Calculated properties

Within r²SCAN+rVV10, a shorted capacitor of wurtzite Al0.67Sc0.33N (0001) on Ti-ended TiN(111) and under W(110) (8 cation planes thick, ordered alloy with zigzag chains of the rarer cation, rock-salt TiN and bcc W strained to fit the film, abrupt single-domain model, polarized toward the top interface, at the interface that the polarization points toward) (remark: not checked against measurements; the bottom electrode is strained by up to 5.6%) is found to have a 2D density of Sc(film)···W(electrode) close contacts of 18.1 per nm², a shortest Sc(film)–W(electrode) distance of 2.79 Å and an average length of interfacial contacts between Sc atoms of the film and W atoms of the electrode of 3.51 Å.

Within r²SCAN+rVV10, a w-Al₀.₆₇Sc₀.₃₃N(0001) capacitor (W(110) electrodes, shorted, V = 0) (8 cation planes thick, ordered alloy with zigzag chains of the rarer cation, bcc W strained to fit the film, abrupt single-domain model, with 1/3 N removed for each outermost cation at its top interface, polarized toward the top interface, at the interface that the polarization points away from) (remark: not checked against measurements) is found to have a 2D density of Sc(film)···W(electrode) close contacts of 15.7 per nm², a shortest Sc(film)–W(electrode) distance of 2.70 Å and an average length of interfacial contacts between Sc atoms of the film and W atoms of the electrode of 3.31 Å.